Calculated properties

Within DFT-r2SCAN, O vacancy decorated with 2 H atoms near the amorphous HfO₂/amorphous SiO₂ interface (5.5 Å into the a-SiO₂ from interface 1) (remark: one site in one model; a metastable level in HSE06; the passivant doesn't stay bonded at the defect; its depth differs with its charge; the same calculation in HSE06 missed its lab check) is found to have an ε(+4/+3) − E_VBM, a-HfO₂ of 1.34 eV and an ε(+2/+1) − E_VBM, a-HfO₂ of 4.15 eV.